With hybrid DFT (HSE06), we obtain for an O_C center in C (space group Fd-3m) (charge -1, spin 1/2, about Cs symmetry, nucleus: C with 4 C at 1.53 to 1.55 Å, 2.34 Å from the atom with the most spin) a principal ¹³C hyperfine value (smallest in size) of 18.5 MHz, a principal ¹³C hyperfine value (middle in size) of 18.9 MHz, a principal ¹³C hyperfine value (largest in size) of 26.0 MHz and a core-polarization part of the isotropic ¹³C hyperfine coupling of -1.72 MHz.

Calculations on a Ti_i center in 4H-SiC (4H polytype, charge +3, spin 1/2, about Cs symmetry, nucleus: C with 4 Si at 1.90 to 2.04 Å and 1 Ti at 2.06 Å, 2.06 Å from the atom with the most spin, mean of 2 alike) with hybrid DFT (HSE06) yield a principal ¹³C hyperfine value (smallest in size) of -5.76 MHz, a principal ¹³C hyperfine value (middle in size) of -9.52 MHz, a principal ¹³C hyperfine value (largest in size) of 9.69 MHz and a core-polarization part of the isotropic ¹³C hyperfine coupling of -5.96 MHz.